{"compound": "the gas-phase dissociation MoCl5(py) → MoCl5 + pyridine", "system": "py: pyridine", "method": "B2GP-PLYP-D3(BJ)//ωB97X-D3(BJ)", "remark": "not checked against measurements", "0 K bond dissociation energy [eV]": 1.24}
{"compound": "the gas-phase dissociation MnCp(CO)(NH3) → MnCp(CO) + NH3", "method": "r2SCAN-D4//ωB97X-D3(BJ)", "remark": "not checked against measurements; a ground state's spin is unsure", "0 K bond dissociation energy [eV]": 0.80}
{"compound": "reaction AsCl2(NiPr2)(g) → AsCl2(g) + NiPr2(g)", "method": "PBE0-D3(BJ)//ωB97X-D3(BJ)", "remark": "not checked against measurements", "0 K bond dissociation energy [eV]": 2.44}
{"compound": "reaction Cr(CO)5(N2)(g) → Cr(CO)5(g) + N2(g)", "method": "PBE0-D3(BJ)//ωB97X-D3(BJ)", "remark": "not checked against measurements", "0 K bond dissociation energy [eV]": 0.94}
{"compound": "gas-phase reaction InCl2[N(SiMe3)2] → InCl2 + N(SiMe3)2", "system": "hmds: bis(trimethylsilyl)amido", "method": "ωB97M-V//ωB97X-D3(BJ)", "remark": "not checked against measurements", "0 K bond dissociation energy [eV]": 3.36}
{"compound": "gas-phase dissociation AsMe2(SiMe3) → AsMe(SiMe3) + CH3", "method": "B2GP-PLYP-D3(BJ)//ωB97X-D3(BJ)", "remark": "not checked against measurements", "0 K bond dissociation energy [eV]": 2.62}
{"compound": "the gas-phase dissociation PCl2(NiPr2) → PCl2 + NiPr2", "method": "ωB97M-V//ωB97X-D3(BJ)", "remark": "not checked against measurements", "0 K bond dissociation energy [eV]": 3.14}
{"compound": "gas-phase PtF(CH3COCHCOCH3) → PtF + CH3COCHCOCH3", "system": "acac: acetylacetonato", "method": "B2GP-PLYP-D3(BJ)//ωB97X-D3(BJ)", "remark": "not checked against measurements", "0 K bond dissociation energy [eV]": 3.94}
{"compound": "reaction SnCl3(NCO)(g) → SnCl3(g) + NCO(g)", "method": "CCSD(T)//ωB97X-D3(BJ)", "remark": "not checked against measurements", "0 K bond dissociation energy [eV]": 3.60}
{"compound": "reaction PtCl2(CO)2(g) → PtCl2(CO)(g) + CO(g)", "method": "CCSD(T)//ωB97X-D3(BJ)", "remark": "not checked against measurements", "0 K bond dissociation energy [eV]": 1.77}
{"compound": "gas-phase dissociation MgCp2 → MgCp + Cp", "method": "CCSD(T)//ωB97X-D3(BJ)", "remark": "not checked against measurements", "0 K bond dissociation energy [eV]": 3.53}
{"compound": "loss of the hfac ligand from gas-phase Ni(OH)(hfac) to give Ni(OH)", "system": "hfac: hexafluoroacetylacetonato", "method": "r2SCAN-D4//ωB97X-D3(BJ)", "remark": "not checked against measurements", "0 K bond dissociation energy [eV]": 4.61}
{"compound": "gas-phase dissociation InBr3(OMe2) → InBr3 + Me2O", "method": "CCSD(T)//ωB97X-D3(BJ)", "remark": "not checked against measurements", "0 K bond dissociation energy [eV]": 1.02}
{"compound": "gas-phase dissociation InCl2(NEtMe) → InCl2 + NEtMe", "method": "CCSD(T)//ωB97X-D3(BJ)", "remark": "not checked against measurements", "0 K bond dissociation energy [eV]": 2.49}
{"compound": "gas-phase dissociation SbH(tBu)2 → SbH(tBu) + tBu", "method": "CCSD(T)//ωB97X-D3(BJ)", "remark": "not checked against measurements", "0 K bond dissociation energy [eV]": 2.08}
{"compound": "reaction Rh(SiH3)(CO)3(g) → Rh(SiH3)(CO)2(g) + CO(g)", "method": "CCSD(T)//ωB97X-D3(BJ)", "remark": "not checked against measurements", "0 K bond dissociation energy [eV]": 1.28}
{"compound": "gas-phase dissociation CrO2(OiPr)2 → CrO2(OiPr) + OiPr", "method": "PBE0-D3(BJ)//ωB97X-D3(BJ)", "remark": "not checked against measurements; the double hybrid and the other functionals disagree", "0 K bond dissociation energy [eV]": 2.99}
{"compound": "gas-phase dissociation Mg(EtCp)F → Mg(EtCp) + F", "method": "ωB97M-V//ωB97X-D3(BJ)", "remark": "not checked against measurements", "0 K bond dissociation energy [eV]": 6.15}
{"compound": "gas-phase dissociation WO2H(OiPr) → WO2H + OiPr", "method": "CCSD(T)//ωB97X-D3(BJ)", "remark": "not checked against measurements; some of this molecule's thresholds have a large triples correction", "0 K bond dissociation energy [eV]": 5.21}
{"compound": "gas-phase dissociation Ge(OH)(iPr-amd) → Ge(iPr-amd) + OH", "system": "iPr-amd: N,N'-diisopropylacetamidinato", "method": "r2SCAN-D4//ωB97X-D3(BJ)", "remark": "not checked against measurements", "0 K bond dissociation energy [eV]": 3.99}
{"compound": "the gas-phase dissociation BBr3(NHMe2) → BBr2(NHMe2) + Br", "method": "r2SCAN-D4//ωB97X-D3(BJ)", "remark": "not checked against measurements", "0 K bond dissociation energy [eV]": 3.96}
{"compound": "reaction Cr(CO)5(PF3)(g) → Cr(CO)5(g) + PF3(g)", "method": "ωB97M-V//ωB97X-D3(BJ)", "remark": "not checked against measurements", "0 K bond dissociation energy [eV]": 1.65}
{"compound": "reaction Mn(SiH3)(CO)5(g) → Mn(CO)5(g) + SiH3(g)", "method": "B2GP-PLYP-D3(BJ)//ωB97X-D3(BJ)", "remark": "not checked against measurements", "0 K bond dissociation energy [eV]": 2.64}
{"compound": "gas-phase dissociation B(NH2)(NHtBu)2 → B(NH2)(NHtBu) + NHtBu", "method": "PBE0-D3(BJ)//ωB97X-D3(BJ)", "remark": "not checked against measurements", "0 K bond dissociation energy [eV]": 4.74}